Computed values

formula & case & method & remark & ¹¹⁵In NQCC (C_Q) [MHz] & EFG asymmetry parameter η \\
\hline
low-density amorphous InGaZnO$_4$ (5.24 g/cm³) & In atom (bonded to 4 O; 3.72 Å from the defect) at an O vacancy holding one H (charge +1; as H on metal; the missing O was bonded to 2 In, 1 Ga and 1 Zn; nearest metals Ga at 1.8 Å, Zn at 2.0 Å, In at 2.5 Å, In at 3.1 Å and In at 3.7 Å) & DFT-r2SCAN & such values missed their lab check, which had only other elements; a learned potential made the glass; the sign means little, as η is near 1 & -249 & 0.93 \\